Simulation summary

Calculations on B2CoMn2 (space group P4/mbm) with r²SCAN yield a Mn 3d partial density of states at the Fermi level per eV per Mn atom of 0.43, a Co 3d partial density of states at the Fermi level per eV per Co atom of 0.28 and a B 2p partial density of states at the Fermi level per eV per B atom of 0.20.

With r2SCAN+rVV10, we obtain for C26H24Cl2CoN4O8 (space group P-1) a conduction-band effective mass of 9.40 m_e.